DFT results

According to r²SCAN, an O vacancy holding one H (charge 0; as H on metal; the missing O was bonded to 2 In and 1 Zn; nearest metals In at 2.0 Å, Zn at 2.1 Å, In at 2.6 Å, Ga at 3.2 Å and Ga at 3.3 Å) in non-crystalline InGaZnO4 formed by cooling at 270 kelvin per picosecond (remark: not checked against measurements; a learned potential made the glass; it may ionize in a larger cell; this form is never the stable one in HSE06) has a square root of the second central moment of the full EPR spectrum due to In, Ga and H hyperfine interactions of 639.4 mT, an rms width of the whole ESR spectrum from In, Ga and H hyperfine coupling with the dominant nucleus omitted of 51.5 mT and a fractional spin participation ratio in a supercell of approximately 170 atoms of 0.035.